First-principles data

- barium ferroniobate (space group P4/mmm), Fe(Nb)[0] center, pure-element reservoirs, 40-atom supercell: HSE06 (remark: not the ground state; doubtful: it includes the strain energy of another functional's geometry) defect formation energy 6.47 eV
- Hf4NiAl (space group P4/mcc), neutral Ni vacancy, 24-atom cell, from the pure elements: r2SCAN defect formation energy 2.33 eV
- HfV6P4 (space group P-6m2), neutral P vacancy (9-fold site), 33-atom cell, from the pure elements: HSE06 (remark: doubtful: it includes the strain energy of another functional's geometry) defect formation energy 3.94 eV
- Hg2Zn2Se3Te (space group R3m), V(Zn)[0] center (site 1 of 2), pure-element reservoirs, 32-atom supercell: MACE-MPA-0 (machine-learned potential) defect formation energy 1.74 eV
- HfNb2B4 (space group Immm), O(i)[0] center, pure-element reservoirs, 35-atom supercell: SevenNet-l3i5 (machine-learned potential) defect formation energy 0.12 eV
- Ti2Mo2S5Te3 (space group P3m1), V(Te)[0] center (site 3 of 3), pure-element reservoirs, 36-atom supercell: MS-PBEl (remark: doubtful: it includes the strain energy of another functional's geometry) defect formation energy 2.33 eV
- TiAl5 (space group Cmmm), V(Ti)[0] center, Al-rich limit, 36-atom supercell: r2SCAN defect formation energy 0.14 eV
- TaSnSSe3 (space group P3m1), neutral Sn-on-Ta antisite, 24-atom cell, from the pure elements: r²SCAN+D3(BJ) defect formation energy 1.43 eV
- Ta3Nb13 (space group Amm2), Nb(Ta)[0] center (next to 6 Nb and 2 Ta), Ta-rich limit, 32-atom supercell: PET-OMat-S (machine-learned potential) defect formation energy -0.01 eV
- Mn2CoPtNi2Al2 (space group P-4m2), Al(Pt)[0] center, pure-element reservoirs, 32-atom supercell: MACE-MPA-0 (machine-learned potential) defect formation energy 1.13 eV
- NbMoN2 (space group Pmma), V(N)[0] center (next to 2 Mo and 4 Nb), pure-element reservoirs, 32-atom supercell: HSE06 (remark: doubtful: it includes the strain energy of another functional's geometry) defect formation energy 2.61 eV
- Ni8In2Bi (space group P4/mmm), neutral In vacancy, 44-atom cell, from the pure elements: BEEF-vdW (remark: doubtful: it includes the strain energy of another functional's geometry) defect formation energy 1.88 eV
- SrCuGa6 (space group P4/mmm), V(Ga)[0] center (next to 5 Ga), pure-element reservoirs, 32-atom supercell: vdW-DF3-opt2 (remark: doubtful: it includes the strain energy of another functional's geometry) defect formation energy 0.82 eV
- osmium monosilicide (space group Pm-3m), V(Os)[0] center, Si-rich limit, 32-atom supercell: LDA (remark: doubtful: it includes the strain energy of another functional's geometry) defect formation energy 1.18 eV
- In4Ga3As6Sb (space group R3m), Sb(In)[0] center (site 4 of 4), pure-element reservoirs, 42-atom supercell: PBEsol defect formation energy 1.72 eV
- Ba4GeBr4 (space group C2/m), Ge(Br)[0] center (5-fold site), pure-element reservoirs, 27-atom supercell: r2SCAN defect formation energy 4.64 eV
- MgZn6Te7 (space group R3m), neutral Te vacancy (site 3 of 7), 42-atom cell, from the pure elements: MACE-MPA-0 (machine-learned potential) defect formation energy 3.33 eV
- SnGe9Si6 (space group R3m), V(Ge)[0] center (site 8 of 9), pure-element reservoirs, 48-atom supercell: vdW-DF-cx (remark: doubtful: it includes the strain energy of another functional's geometry) defect formation energy 1.85 eV
- Sc3InAl2N6 (space group Cm), In(Al)[0] center (5-fold site), pure-element reservoirs, 36-atom supercell: LAK (remark: doubtful: it includes the strain energy of another functional's geometry) defect formation energy 2.92 eV
- SrCu3O4 (space group Pm-3n), V(Cu)[0] center, pure-element reservoirs, 32-atom supercell: vdW-DF-cx (remark: doubtful: it includes the strain energy of another functional's geometry) defect formation energy 1.43 eV
- RbAgSiF6 (space group P312), neutral Rb interstitial, 27-atom cell, from the pure elements: vdW-DF3-opt1 (remark: doubtful: it includes the strain energy of another functional's geometry) defect formation energy -1.10 eV
- Au5Ag2Cu (space group C2/m), V(Au)[0] center (next to 8 Au and 4 Cu), pure-element reservoirs, 32-atom supercell: r2SCAN defect formation energy 0.58 eV
- Ba5Ag2Sn (space group Fmmm), V(Sn)[0] center, pure-element reservoirs, 32-atom supercell: PBEsol defect formation energy 2.06 eV
- BaMg2Ag4 (space group I4/mmm), H(i)[0] center, pure-element reservoirs, 28-atom supercell: HSE06 (remark: doubtful: it includes the strain energy of another functional's geometry) defect formation energy 0.22 eV